Computed values

O-site C in M-LiTa₃O₈ (Wyckoff position 8f (0.12, 0.2, 0.6), at the chemical potential limit most favorable to the defect) was studied in r2SCAN with HSE06 band edges (remark: further charges may be stable), where its ΔEf(q = +4) with the Fermi energy at the VBM equals -7.32 eV, its ΔEf(q = +3) with the Fermi energy at the VBM equals -4.04 eV, its ΔEf(q = +2) with the Fermi energy at the VBM equals -1.65 eV, its ΔEf(q = +1) with the Fermi energy at the VBM equals 1.61 eV, its ΔEf(q = 0) with the Fermi energy at the VBM equals 4.93 eV and its ΔEf(q = -1) with the Fermi energy at the VBM equals 7.91 eV.
A (101̄4)-oriented surface of RbCeSe₂ in No. 166 (Se termination above RbCe) was studied in r2SCAN+rVV10, where its μ_loc (topmost Ce atoms) equals 1.02 μ_B.